* magnesium silver indium selenide Mg2AgInSe4 (I-42m, no. 121): GGA-PBEsol hole mass (harmonic mean over directions) 0.326 m_e, shear modulus (Hill average) 14.20 GPa, Young's modulus (Hill average) 38.92 GPa, elastic constant C11 62.26 GPa, elastic constant C12 46.03 GPa
* MgZnGe2O6 (C2/c, no. 15): vdW-DF-cx (remark: doubtful) hole mass (harmonic mean over directions) 2.391 m_e
* cesium lead iridium hydride CsPbIrH6 (P3m1, no. 156): PBEsol+SOC hole mass (harmonic mean over directions) 1.816 m_e
* barium copper silver oxide BaCuAgO2 (C2/c, no. 15): GGA-PBEsol hole mass (harmonic mean over directions) 0.754 m_e, shear modulus (Hill average) 21.41 GPa, Young's modulus (Hill average) 58.35 GPa, highest zone-centre vibration of the computed cell 615.4 cm⁻¹, energy of mixing from BaCu2O2 and BaAg2O2 in the I41/amd structure -9.936 meV/atom, Poisson's ratio (Hill average) 0.363
* MgBeGe2As4 (I-4, no. 82): r²SCAN hole mass (harmonic mean over directions) 0.211 m_e, shear modulus (Hill average) 39.62 GPa, Young's modulus (Hill average) 99.47 GPa, elastic constant C11 103.4 GPa, elastic constant C12 48.46 GPa
* BaP2B2O7 (R-3m): r²SCAN hole mass (harmonic mean over directions) 2.081 m_e
* AlGa2PAs2 (I-4m2, no. 119): DFT-LDA hole mass (harmonic mean over directions) 0.171 m_e, shear modulus (Hill average) 47.71 GPa, Young's modulus (Hill average) 119.1 GPa, elastic constant C11 151.5 GPa, elastic constant C12 28.40 GPa
* gallium aluminum arsenide Ga2AlAs3 (Cmc21, no. 36): r2SCAN+D3(BJ) hole mass (harmonic mean over directions) 0.207 m_e
* Ba4BiTeSBr (I-4m2, no. 119): r2SCAN+SOC hole mass (harmonic mean over directions) 0.322 m_e
* ZnHfS2O (Cc): PBEsol+U hole mass (harmonic mean over directions) 0.553 m_e
* Ge6S2SeTe3 (C2/m, no. 12): r²SCAN (remark: doubtful: the gap is so narrow that the bands may be inverted) hole mass (harmonic mean over directions) 0.028 m_e
* cesium potassium sodium phosphide CsKNaP (P-3m1, no. 164): DFT-LDA (remark: doubtful: it relaxed to a cell whose proportions differ from the given one's by over 8%) hole mass (harmonic mean over directions) 2.668 m_e
* cesium sodium sulfide CsNaS (P-6m2, no. 187): MS-B86bl hole mass (harmonic mean over directions) 1.068 m_e
* lutetium silver oxide Lu3AgO6 (P-1, no. 2): GGA-PBEsol (remark: doubtful) hole mass (harmonic mean over directions) 1.370 m_e
* CaSc2HfO6 (R-3): GGA-PBEsol (remark: doubtful) hole mass (harmonic mean over directions) 1.133 m_e
* Ca2CuO2Cl (R-3m, no. 166): LDA+U hole mass (harmonic mean over directions) 3.663 m_e
* Mg4SSe2Te (P-4m2, no. 115): GGA-PBEsol (remark: doubtful) hole mass (harmonic mean over directions) 0.673 m_e
* PdGeS4 (P2/m, no. 10): r²SCAN (remark: doubtful) hole mass (harmonic mean over directions) 0.730 m_e
* hafnium platinum oxide HfPt2O6 (P-31m, no. 162): r²SCAN (remark: doubtful) hole mass (harmonic mean over directions) 2.168 m_e
* scandium indium gallium oxide ScIn2GaO6 (P-6m2, no. 187): vdW-DF3-opt1 (remark: doubtful) hole mass (harmonic mean over directions) 1.737 m_e
* HfSn3S7Se (R3m, no. 160): r²SCAN (remark: doubtful: two programs disagree under PBEsol) hole mass (harmonic mean over directions) 1.133 m_e
* magnesium bismuth arsenide Mg2Bi3As (C2, no. 5): r²SCAN hole mass (harmonic mean over directions) 0.155 m_e
* BeInAlSeS3 (P1, no. 1): r²SCAN (remark: doubtful) hole mass (harmonic mean over directions) 1.667 m_e
* aluminum selenide Al2Se5 (I4/m, no. 87): GGA-PBEsol (remark: doubtful) hole mass (harmonic mean over directions) 0.692 m_e